Simulation summary

| formula | system | functional | remark | apparent activation energy relative to the gas-phase reactant [eV] |
|---|---|---|---|---|
| surface reaction (CH3)3CNH2_ads → CH3C(CH2)(CH3)NH2_ads + H_ads on Ru(0001) with 9.8 × 10¹⁴ cm⁻² of preadsorbed O | A = 1.02 nm² | optB88-vdW//rev-vdW-DF2 | the same calculation in rev-vdW-DF2 missed its lab check on clean surfaces' barriers; any barrier to entering the layer is left out | -0.84 |